Relaxed structures from a DFT study of these cases:
- an O vacancy with added N near the interface of monoclinic HfO2(001) on amorphous SiO2
- an O vacancy near the interface of monoclinic HfO2(001) on amorphous SiO2

They can include metastable forms and reference structures, such as a clean host or a free molecule. Learned potentials proposed many of the starting structures, and made any amorphous part.

A periodic cell (Hf50NO177Si39, charge +4, net moment 1 μB), relaxed in r2SCAN:
267
Lattice="11.4649 0 0 0.1224 11.5557 0 0 0 26.6217" pbc="T T T"
O 0.516 4.05 0.04
O 10.462 1.813 0.094
O 2.879 8.609 0.096
O 7.918 8.808 0.102
O 3.416 11.284 0.1
O 1.18 6.703 0.21
O 6.099 4.116 0.302
O 2.765 2.256 0.518
O 9.62 5.266 0.535
O 0.58 9.275 0.509
O 7.429 0.213 0.633
Hf 5.66 11.354 0.61
O 5.467 6.945 0.76
Hf 3.548 6.736 0.884
Hf 9.981 8.983 0.942
Hf 0.757 2.205 1.19
Hf 7.721 4.467 1.21
Hf 9.108 0.756 1.373
Hf 4.677 3.146 1.355
Hf 0.108 5.555 1.548
Hf 2.379 10.062 1.537
Hf 6.805 7.976 1.65
O 1.161 0.279 1.794
O 8.267 2.661 1.809
O 3.562 4.866 1.755
O 5.791 9.69 1.876
O 10.621 7.334 2.022
O 5.441 1.43 2.385
O 10.108 10.667 2.417
O 0.881 3.747 2.534
O 7.731 6.138 2.464
O 3.252 8.317 2.581
O 10.787 1.726 2.737
O 8.588 8.646 2.721
O 6.27 4.008 2.822
O 3.805 10.933 2.815
O 1.614 6.244 2.85
O 3.495 2.81 3.249
O 10.299 5.085 3.24
O 8.12 0.53 3.291
O 1.207 9.696 3.293
O 5.872 7.552 3.505
Hf 7.104 2.255 3.637
Hf 0.299 11.517 3.626
Hf 2.584 4.585 3.656
Hf 9.47 6.933 3.676
Hf 4.794 9.303 3.721
Hf 3.943 1.018 4.012
Hf 10.824 3.32 4.116
Hf 6.299 5.662 4.129
Hf 1.733 7.895 4.109
Hf 8.642 10.273 4.065
O 1.906 0.738 4.445
O 6.62 10.014 4.449
O 8.816 3.017 4.515
O 4.293 5.367 4.471
O 11.19 7.515 4.615
O 5.831 1.268 5.056
O 1.264 3.587 5.104
O 8.183 5.89 5.129
O 10.515 10.497 5.081
O 3.605 8.192 5.175
O 11.099 1.427 5.342
O 6.546 3.732 5.398
O 2.023 6.03 5.424
O 8.898 8.355 5.384
O 4.327 10.656 5.383
O 8.245 11.267 5.939
O 3.57 1.982 5.967
O 10.459 4.361 5.985
O 1.336 8.942 5.984
O 5.932 6.544 6.075
Hf 1.558 1.696 6.249
Hf 6.254 10.938 6.247
Hf 8.442 4.027 6.304
Hf 3.917 6.316 6.31
Hf 10.809 8.611 6.324
Hf 9.863 0.387 6.685
Hf 5.306 2.697 6.693
Hf 0.73 5.037 6.735
Hf 3.077 9.611 6.734
Hf 7.671 7.327 6.752
O 8.922 2.208 7.15
O 4.302 4.453 7.133
O 6.641 9.093 7.111
O 2.116 11.401 7.124
O 11.334 6.869 7.314
O 6.152 1.002 7.696
O 1.606 3.34 7.708
O 10.853 10.263 7.709
O 8.555 5.652 7.794
O 3.964 7.913 7.779
O 0.058 1.259 7.942
O 6.977 3.604 8.01
O 2.416 5.875 8.014
O 9.303 8.191 8.041
O 4.72 10.504 7.977
O 8.779 0.075 8.535
O 4.276 2.381 8.698
O 11.152 4.721 8.682
O 6.624 7.036 8.727
O 2.005 9.26 8.687
Hf 7.843 1.838 8.882
Hf 3.292 4.132 8.903
Hf 5.641 8.794 8.912
Hf 1.045 11.073 8.882
Hf 10.214 6.531 9.059
Hf 4.646 0.502 9.272
Hf 0.036 2.844 9.271
Hf 2.438 7.401 9.321
Hf 9.326 9.826 9.349
Hf 7.111 5.2 9.374
O 7.317 9.615 9.71
O 2.63 0.31 9.799
O 5.063 4.94 9.796
O 9.531 2.474 9.866
O 0.554 7.09 10.083
O 6.42 0.907 10.335
O 1.94 3.053 10.27
O 11.236 10.067 10.295
O 8.95 5.382 10.417
O 0.283 0.982 10.53
O 4.197 7.757 10.477
O 7.268 3.334 10.594
O 2.778 5.523 10.608
O 5.053 10.143 10.575
O 9.653 7.943 10.701
O 8.884 11.004 11.122
O 11.191 3.721 11.272
O 4.172 1.587 11.428
Hf 2.017 1.317 11.522
Hf 4.761 5.93 11.541
O 6.7 6.134 11.489
Hf 9.172 3.666 11.605
Hf 6.968 10.498 11.615
Hf 11.444 8.386 11.742
Hf 1.403 4.584 11.784
Hf 10.489 0.002 11.88
Hf 6.182 2.316 11.892
Hf 3.903 9.233 12.001
N 4.465 0.473 12.279
O 7.557 8.798 12.299
O 3.369 11.307 12.333
Hf 8.386 7.073 12.357
O 1.945 7.725 12.427
O 4.906 3.922 12.484
O 2.371 3.059 12.811
O 10.864 9.904 12.809
O 7.181 0.713 12.911
O 9.63 1.66 12.877
O 0.799 0.583 13.077
O 7.616 3.105 13.122
O 9.471 4.979 13.072
O 10.471 7.233 13.139
O 4.31 7.503 13.121
O 3.143 5.397 13.32
O 5.494 10.093 13.274
O 0.626 5.342 13.389
Si 3.636 3.812 13.522
O 4.623 1.017 13.572
Si 2.815 7.013 13.616
Si 8.241 1.703 13.733
Si 10.624 5.761 13.918
O 1.666 9.82 14.243
O 8.133 6.958 14.313
Si 5.24 11.138 14.485
Si 0.948 11.298 14.489
O 3.954 3.294 14.947
O 2.31 7.409 15.079
O 10.923 11.106 15.116
O 8.201 1.649 15.336
O 8.927 9.224 15.443
O 4.063 10.536 15.351
O 6.212 0.147 15.461
O 10.581 5.451 15.487
Si 1.534 8.78 15.533
O 1.791 0.429 15.6
Si 8.261 7.74 15.721
O 11.424 8.596 15.745
Si 10.339 9.81 15.962
Si 6.903 1.333 16.327
O 6.798 7.867 16.35
O 5.979 2.666 16.415
Si 2.934 10.993 16.424
Si 4.576 3.489 16.451
O 4.668 5.089 16.611
O 2.19 9.582 16.781
O 9.136 6.983 16.872
Si 10.351 5.931 17.05
O 3.488 2.86 17.434
O 10.244 10.262 17.479
O 3.471 0.221 17.637
O 0.239 6.657 17.553
O 4.598 7.651 17.553
Si 6.099 8.278 17.745
O 7.204 0.749 17.781
Si 4.226 6.089 17.841
O 6.318 9.869 17.849
O 2.659 5.949 18.102
O 10.064 4.757 18.155
Si 3.097 1.623 18.4
O 1.522 1.596 18.684
Si 1.266 6.381 18.782
Si 7.027 11.008 18.766
O 5.092 5.544 19.083
O 6.677 7.63 19.118
Si 10.077 10.522 19.068
O 10.726 0.331 19.428
O 8.476 10.592 19.366
Si 10.735 4.384 19.637
O 1.443 7.714 19.649
O 4.042 1.729 19.68
O 0.677 5.186 19.688
Si 0.369 1.433 19.828
O 11.029 2.822 19.858
O 10.793 9.315 19.871
O 5.923 11.294 19.899
Si 6.174 6.348 19.978
O 7.421 5.401 20.298
Si 0.774 8.904 20.494
O 1.823 10.149 20.459
Si 4.835 0.756 20.706
O 9.824 4.825 20.899
O 1.145 1.014 21.209
O 5.418 6.731 21.368
O 5.898 1.647 21.513
Si 8.361 4.967 21.541
O 3.656 0.026 21.575
Si 2.176 11.259 21.602
O 5.234 4.119 21.941
O 0.567 8.469 22.044
O 7.777 3.557 22.15
Si 6.279 2.952 22.361
Si 5.024 5.632 22.49
O 8.323 6.143 22.685
O 1.689 10.619 23.038
O 3.537 5.751 23.054
Si 0.748 9.316 23.405
O 5.989 5.793 23.785
O 6.06 2.442 23.9
Si 7.386 6.544 23.959
O 10.772 9.757 23.981
O 7.118 8.11 24.239
O 10.111 0.66 24.321
O 11.223 2.951 24.399
O 1.695 4.656 24.353
Si 3.217 5.126 24.515
O 8.265 10.377 24.497
O 3.515 1.381 24.581
O 1.345 8.377 24.587
O 10.688 5.466 24.755
Si 9.795 10.727 24.793
Si 4.797 2.385 24.877
O 4.118 3.839 24.944
Si 0.318 4.326 25.041
Si 11.066 1.583 25.186
O 8.106 5.966 25.313
Si 7.264 9.357 25.26
O 1.1 1.052 25.696
O 3.46 6.188 25.664
O 5.924 10.137 25.692
Si 9.651 6.163 25.765
Si 2.74 1.055 25.965
O 10.116 7.671 26.022
Si 1.38 8.185 26.176
O 5.195 1.775 26.363
O 9.95 10.74 26.428

A periodic cell (Hf50NO177Si39, charge +3), relaxed in r2SCAN:
267
Lattice="11.4649 0 0 0.1224 11.5557 0 0 0 26.6217" pbc="T T T"
O 0.529 4.035 0.046
O 10.479 1.797 0.101
O 2.888 8.595 0.098
O 7.933 8.795 0.108
O 3.432 11.27 0.098
O 1.183 6.69 0.208
O 6.124 4.104 0.297
O 2.779 2.242 0.52
O 9.64 5.253 0.537
O 0.592 9.263 0.516
O 7.445 0.202 0.632
Hf 5.673 11.348 0.636
O 5.471 6.937 0.77
Hf 3.554 6.726 0.914
Hf 9.995 8.969 0.955
Hf 0.774 2.188 1.201
Hf 7.741 4.452 1.213
Hf 9.123 0.739 1.382
Hf 4.701 3.137 1.36
Hf 2.397 10.049 1.544
Hf 0.127 5.54 1.559
Hf 6.822 7.957 1.659
O 1.178 0.263 1.792
O 8.291 2.646 1.806
O 3.581 4.848 1.752
O 5.819 9.676 1.88
O 10.638 7.317 2.02
O 5.461 1.412 2.372
O 10.13 10.649 2.42
O 0.903 3.731 2.537
O 7.749 6.122 2.462
O 3.275 8.305 2.58
O 10.807 1.709 2.743
O 8.609 8.63 2.725
O 6.289 3.99 2.816
O 1.647 6.234 2.842
O 3.834 10.921 2.801
O 3.526 2.802 3.249
O 10.324 5.072 3.243
O 8.14 0.515 3.288
O 1.239 9.686 3.306
O 5.895 7.541 3.507
Hf 7.13 2.244 3.644
Hf 0.322 11.506 3.641
Hf 2.604 4.571 3.669
Hf 9.493 6.923 3.69
Hf 4.818 9.293 3.727
Hf 3.963 1.005 4.013
Hf 10.848 3.305 4.126
Hf 6.322 5.647 4.135
Hf 1.756 7.879 4.124
Hf 8.67 10.259 4.076
O 1.927 0.73 4.434
O 6.647 10 4.444
O 8.84 2.998 4.513
O 4.315 5.36 4.46
O 11.213 7.513 4.607
O 5.853 1.261 5.037
O 1.288 3.572 5.102
O 8.21 5.881 5.122
O 10.547 10.484 5.084
O 3.63 8.186 5.17
O 11.128 1.415 5.35
O 6.578 3.731 5.385
O 2.046 6.013 5.423
O 8.925 8.344 5.387
O 4.35 10.646 5.372
O 8.276 11.258 5.931
O 3.59 1.959 5.953
O 10.481 4.345 5.978
O 1.365 8.894 6.01
O 5.956 6.531 6.067
Hf 6.282 10.925 6.246
Hf 1.581 1.671 6.265
Hf 8.467 4.014 6.314
Hf 3.938 6.302 6.318
Hf 10.832 8.59 6.344
Hf 9.895 0.373 6.704
Hf 5.321 2.701 6.681
Hf 0.749 5.009 6.746
Hf 3.107 9.597 6.744
Hf 7.693 7.312 6.759
O 4.314 4.453 7.116
O 6.673 9.081 7.104
O 2.112 11.363 7.094
O 8.967 2.205 7.154
O 11.333 6.828 7.293
O 6.195 0.999 7.658
O 1.632 3.312 7.698
O 10.889 10.243 7.712
O 8.567 5.637 7.781
O 3.987 7.892 7.772
O 4.766 10.495 7.946
O 0.087 1.232 7.967
O 7.003 3.595 7.997
O 2.43 5.855 8.02
O 9.335 8.173 8.046
O 8.797 0.058 8.521
O 4.337 2.405 8.615
O 11.181 4.69 8.687
O 6.64 7.026 8.718
O 2.079 9.261 8.737
Hf 7.882 1.842 8.897
Hf 3.3 4.106 8.922
Hf 5.664 8.788 8.913
Hf 1.099 11.058 8.915
Hf 10.232 6.499 9.066
Hf 4.718 0.53 9.218
Hf 0.097 2.81 9.32
Hf 2.454 7.365 9.336
Hf 9.363 9.823 9.347
Hf 7.11 5.178 9.379
O 2.731 0.366 9.66
O 7.357 9.592 9.703
O 5.053 4.951 9.805
O 9.574 2.395 9.907
O 0.539 7.161 10.033
O 6.49 0.898 10.287
O 1.966 3.049 10.255
O 11.251 10.045 10.29
O 8.953 5.345 10.379
O 4.201 7.792 10.467
O 5.109 10.182 10.539
O 0.424 0.924 10.565
O 7.272 3.31 10.582
O 2.76 5.531 10.629
O 9.623 7.923 10.732
O 8.931 11.012 11.115
O 4.165 1.862 11.215
O 11.183 3.707 11.277
O 6.699 6.157 11.479
Hf 2.235 1.016 11.582
Hf 9.157 3.644 11.599
Hf 4.753 5.949 11.555
Hf 7.015 10.537 11.578
Hf 1.447 4.461 11.804
Hf 11.405 8.394 11.759
O 2.431 10.515 11.779
Hf 10.552 0.041 11.881
Hf 6.13 2.26 11.91
N 4.497 0.722 12.048
Hf 3.942 9.366 11.985
O 7.477 8.82 12.33
Hf 8.348 7.098 12.374
O 1.874 7.748 12.373
O 4.956 3.997 12.538
O 2.439 3.017 12.846
O 10.849 9.929 12.807
O 7.176 0.684 12.936
O 9.624 1.653 12.884
O 9.434 5.007 13.041
O 7.607 3.088 13.112
O 4.247 7.567 13.088
O 0.782 0.656 13.175
O 10.438 7.256 13.183
O 5.386 10.28 13.196
O 0.601 5.33 13.341
O 3.124 5.426 13.309
O 4.534 1.226 13.467
Si 3.666 3.839 13.539
Si 2.755 7.054 13.56
Si 8.233 1.698 13.73
Si 10.612 5.752 13.885
O 8.063 6.953 14.323
O 1.558 9.87 14.32
Si 5.114 11.373 14.374
Si 0.838 11.339 14.551
O 3.966 3.379 14.992
O 2.241 7.437 15.03
O 10.792 11.115 15.128
O 3.916 10.757 15.205
O 8.176 1.651 15.337
O 6.061 0.3 15.427
O 10.565 5.423 15.458
O 8.881 9.188 15.485
Si 1.501 8.803 15.56
O 1.606 0.446 15.744
Si 8.22 7.703 15.741
O 11.399 8.627 15.852
Si 10.277 9.814 15.996
Si 6.863 1.394 16.316
O 6.768 7.821 16.401
Si 2.87 11.042 16.416
O 6.007 2.765 16.471
Si 4.587 3.557 16.487
O 4.681 5.152 16.672
O 2.264 9.566 16.779
O 9.104 6.922 16.869
Si 10.333 5.888 17.021
O 3.499 2.903 17.459
O 0.214 6.62 17.532
O 10.167 10.281 17.511
O 3.457 0.253 17.621
O 4.571 7.701 17.618
O 7.168 0.763 17.752
Si 6.086 8.295 17.779
O 6.335 9.882 17.839
Si 4.204 6.138 17.888
O 10.059 4.717 18.14
O 2.635 5.978 18.119
Si 3.091 1.65 18.395
O 1.517 1.63 18.694
Si 1.228 6.388 18.774
Si 7.007 11.04 18.756
Si 10.041 10.557 19.093
O 5.042 5.599 19.154
O 6.659 7.669 19.168
O 10.725 0.35 19.431
O 8.445 10.66 19.407
Si 10.72 4.383 19.633
O 1.374 7.735 19.626
O 4.018 1.745 19.691
O 0.655 5.195 19.692
Si 0.37 1.447 19.837
O 11.022 2.829 19.892
O 10.747 9.351 19.912
O 5.888 11.308 19.88
Si 6.156 6.385 20.021
O 7.397 5.419 20.309
Si 0.737 8.918 20.499
O 1.8 10.151 20.461
Si 4.814 0.765 20.703
O 9.802 4.838 20.884
O 1.142 1.017 21.217
O 5.434 6.759 21.431
O 5.881 1.653 21.51
Si 8.346 4.973 21.54
O 3.645 0.023 21.575
Si 2.165 11.257 21.605
O 5.232 4.131 21.955
O 0.561 8.464 22.048
O 7.77 3.554 22.139
Si 6.272 2.954 22.361
Si 5.03 5.637 22.527
O 8.316 6.138 22.694
O 1.686 10.613 23.04
O 3.541 5.756 23.082
Si 0.748 9.307 23.412
O 5.997 5.775 23.821
O 6.065 2.437 23.897
Si 7.392 6.537 23.979
O 10.772 9.746 23.984
O 10.121 0.648 24.328
O 7.12 8.102 24.252
O 11.23 2.937 24.405
O 1.704 4.637 24.36
Si 3.221 5.117 24.538
O 8.271 10.367 24.505
O 3.526 1.372 24.583
O 1.352 8.371 24.591
O 10.701 5.453 24.757
Si 9.8 10.716 24.803
Si 4.807 2.376 24.883
O 4.128 3.83 24.951
Si 0.327 4.31 25.05
Si 11.08 1.567 25.194
O 8.124 5.96 25.323
Si 7.27 9.351 25.276
O 1.115 1.034 25.692
O 3.462 6.174 25.688
O 5.932 10.131 25.706
Si 9.671 6.156 25.772
Si 2.754 1.041 25.969
O 10.131 7.665 26.02
Si 1.389 8.173 26.183
O 5.211 1.765 26.363
O 9.963 10.726 26.434

A periodic cell (Hf50NO177Si39, charge +5), relaxed in r2SCAN:
267
Lattice="11.4649 0 0 0.1224 11.5557 0 0 0 26.6217" pbc="T T T"
O 0.527 4.049 0.04
O 10.484 1.809 0.096
O 2.905 8.606 0.107
O 7.937 8.806 0.101
O 3.439 11.282 0.112
O 1.205 6.706 0.203
O 6.126 4.113 0.288
O 2.788 2.255 0.516
O 9.632 5.27 0.522
O 0.607 9.278 0.513
O 7.452 0.208 0.648
Hf 5.684 11.352 0.613
O 5.495 6.936 0.783
Hf 3.575 6.732 0.88
Hf 10.007 8.981 0.933
Hf 0.784 2.204 1.184
Hf 7.745 4.467 1.199
Hf 4.704 3.146 1.341
Hf 9.136 0.751 1.374
Hf 0.134 5.557 1.535
Hf 2.412 10.057 1.545
Hf 6.836 7.98 1.653
O 1.197 0.277 1.802
O 8.289 2.658 1.806
O 3.587 4.861 1.751
O 5.821 9.69 1.892
O 10.646 7.331 2.014
O 5.473 1.434 2.387
O 10.143 10.665 2.427
O 0.913 3.748 2.529
O 7.764 6.137 2.464
O 3.294 8.315 2.603
O 10.821 1.723 2.739
O 8.619 8.65 2.726
O 6.293 4.014 2.807
O 1.644 6.247 2.849
O 3.838 10.925 2.832
O 3.517 2.803 3.237
O 10.332 5.084 3.233
O 8.157 0.53 3.305
O 1.243 9.688 3.303
O 5.921 7.56 3.527
Hf 7.132 2.256 3.619
Hf 2.62 4.584 3.644
Hf 0.334 11.509 3.619
Hf 9.507 6.933 3.663
Hf 4.837 9.303 3.737
Hf 3.978 1.019 4.004
Hf 10.866 3.32 4.1
Hf 6.33 5.657 4.117
Hf 1.785 7.891 4.114
Hf 8.68 10.273 4.071
O 1.943 0.71 4.461
O 8.854 3.016 4.497
O 4.325 5.38 4.468
O 6.663 10.027 4.464
O 11.235 7.527 4.603
O 5.867 1.255 5.061
O 1.302 3.578 5.102
O 8.218 5.888 5.122
O 10.562 10.489 5.097
O 3.658 8.185 5.208
O 11.146 1.423 5.35
O 6.575 3.722 5.365
O 2.06 6.027 5.428
O 8.94 8.349 5.388
O 4.372 10.645 5.423
O 3.599 1.995 5.928
O 10.495 4.363 5.966
O 1.396 8.936 6.017
O 8.299 11.253 5.974
O 5.979 6.519 6.097
Hf 1.605 1.679 6.242
Hf 8.476 4.03 6.259
Hf 3.959 6.319 6.311
Hf 10.865 8.605 6.307
Hf 6.3 10.944 6.262
Hf 9.931 0.381 6.685
Hf 5.335 2.679 6.667
Hf 0.763 5.025 6.711
Hf 7.714 7.324 6.737
Hf 3.142 9.602 6.776
O 8.991 2.212 7.126
O 4.318 4.441 7.114
O 6.667 9.075 7.104
O 2.195 11.403 7.178
O 11.342 6.836 7.277
O 6.213 1.012 7.706
O 1.63 3.335 7.706
O 10.935 10.245 7.729
O 8.598 5.649 7.78
O 4.036 7.901 7.837
O 7.018 3.612 7.95
O 0.117 1.244 7.97
O 2.448 5.896 8.034
O 9.366 8.193 8.051
O 4.773 10.495 8.055
O 8.91 0.102 8.57
O 4.238 2.325 8.601
O 11.179 4.705 8.676
Hf 7.902 1.846 8.814
O 6.696 7.049 8.757
O 2.083 9.241 8.76
Hf 3.284 4.091 8.851
Hf 5.737 8.821 8.925
Hf 1.112 11.059 8.915
Hf 10.271 6.507 9.02
Hf 0.061 2.829 9.292
Hf 7.149 5.182 9.319
Hf 9.466 9.83 9.316
Hf 4.68 0.526 9.356
Hf 2.538 7.386 9.371
O 7.442 9.744 9.613
O 5.089 4.827 9.75
O 2.704 0.15 9.922
O 9.565 2.469 9.871
O 0.56 7.144 10.037
O 6.567 0.857 10.311
O 1.954 3.073 10.283
O 11.354 10.04 10.346
O 8.955 5.398 10.412
O 7.282 3.313 10.509
O 4.392 7.679 10.534
O 0.393 0.99 10.578
O 2.793 5.498 10.615
O 5.223 10.213 10.72
O 9.597 7.968 10.772
O 9.062 10.936 11.175
O 4.295 1.599 11.256
O 11.174 3.746 11.279
Hf 2.226 1.365 11.489
Hf 4.742 5.746 11.462
O 6.688 5.995 11.498
Hf 7.176 10.681 11.474
Hf 9.144 3.646 11.571
Hf 6.099 2.335 11.782
Hf 1.387 4.584 11.847
Hf 11.412 8.305 11.786
O 7.032 8.6 11.948
Hf 10.664 0.015 11.962
Hf 5.078 8.818 12.231
Hf 8.367 6.974 12.258
O 1.749 7.415 12.432
O 4.872 3.918 12.524
O 3.402 10.186 12.643
O 2.388 3.015 12.833
O 10.96 9.875 12.846
N 3.438 11.4 12.774
O 7.038 0.774 12.873
O 9.571 1.593 12.88
O 9.292 5.051 13.036
O 0.942 0.526 13.145
O 7.588 3.123 13.057
O 10.43 7.172 13.155
O 4.25 7.315 13.229
O 2.996 5.298 13.433
O 0.462 5.113 13.461
Si 3.619 3.779 13.582
Si 2.702 6.933 13.646
O 5.916 10.113 13.585
O 4.012 0.363 13.705
Si 8.157 1.725 13.696
Si 10.514 5.694 13.928
O 8.017 7.192 14.175
O 1.627 9.734 14.353
Si 1.005 11.243 14.576
Si 5.203 10.941 14.753
O 4.097 3.142 14.916
O 2.195 7.326 15.11
O 10.958 11.143 15.168
O 8.09 1.626 15.296
O 8.857 9.35 15.418
O 5.817 0.556 15.472
O 10.398 5.414 15.492
Si 1.427 8.685 15.607
O 1.934 0.276 15.668
Si 8.188 7.855 15.653
O 4.171 10.166 15.663
O 11.3 8.582 15.751
Si 10.292 9.855 15.98
O 6.714 7.945 16.267
Si 6.827 1.474 16.364
Si 4.563 3.483 16.467
O 6.072 2.888 16.582
O 4.475 5.088 16.551
Si 2.942 10.782 16.59
O 9.048 7.057 16.785
O 2.07 9.44 16.896
Si 10.23 5.969 17.037
O 3.482 2.721 17.356
O 0.149 6.666 17.506
O 4.543 7.655 17.509
O 10.189 10.27 17.502
O 7.149 0.738 17.734
Si 6.041 8.285 17.704
O 3.419 0.076 17.788
Si 4.138 6.102 17.805
O 6.271 9.877 17.825
O 2.578 5.997 18.097
O 9.939 4.819 18.158
Si 3.054 1.561 18.404
O 1.474 1.585 18.654
Si 1.172 6.414 18.754
Si 6.966 11.021 18.754
O 5.05 5.53 19.004
O 6.637 7.604 19.049
Si 10.013 10.546 19.091
O 10.664 0.356 19.426
O 8.409 10.618 19.366
Si 10.662 4.406 19.61
O 0.599 5.21 19.647
O 1.337 7.749 19.614
O 3.99 1.761 19.681
Si 0.32 1.454 19.805
O 10.979 2.844 19.791
Si 6.127 6.326 19.922
O 10.711 9.346 19.915
O 5.855 11.314 19.87
O 7.376 5.391 20.263
O 1.756 10.172 20.448
Si 0.707 8.928 20.501
Si 4.783 0.776 20.7
O 9.781 4.829 20.89
O 1.097 1.044 21.188
O 5.364 6.715 21.305
O 5.861 1.649 21.503
Si 8.315 4.974 21.517
O 3.602 0.042 21.559
Si 2.12 11.284 21.589
O 5.209 4.119 21.936
O 0.549 8.473 22.05
O 7.748 3.562 22.129
Si 6.256 2.952 22.349
Si 5.004 5.64 22.465
O 8.296 6.161 22.647
O 1.647 10.645 23.028
O 3.527 5.758 23.052
Si 0.739 9.323 23.408
O 5.978 5.823 23.751
O 6.065 2.436 23.889
Si 7.383 6.558 23.938
O 10.762 9.74 23.999
O 7.127 8.122 24.232
O 10.132 0.656 24.322
O 11.243 2.946 24.398
O 1.713 4.655 24.365
Si 3.234 5.125 24.514
O 8.267 10.396 24.51
O 3.531 1.372 24.582
O 1.371 8.4 24.588
O 10.703 5.464 24.746
Si 9.8 10.731 24.799
Si 4.81 2.38 24.873
O 4.134 3.836 24.944
Si 0.33 4.323 25.037
Si 11.088 1.578 25.186
O 8.119 5.973 25.281
Si 7.275 9.36 25.261
O 1.119 1.048 25.705
O 3.493 6.185 25.664
Si 9.661 6.165 25.747
O 5.933 10.131 25.705
Si 2.761 1.048 25.967
O 10.134 7.669 26.019
Si 1.406 8.192 26.174
O 5.217 1.77 26.359
O 9.965 10.745 26.436
